Computed values

When the third transition state in the aqueous cleavage of the Si-H bond of SiH(GeH3)(OH)-H (a cluster model of SiGe) by F⁻ (3 further explicit waters, etchant at 1 mol/L, associative path; at this point: 2 H transfers) is calculated with ωB97M-V/SMD//B3LYP-D4, the intrinsic atomic orbital (IAO) charge on the Si center is 1.32 e and the IAO-derived partial atomic charge on the H being displaced is -0.48 e.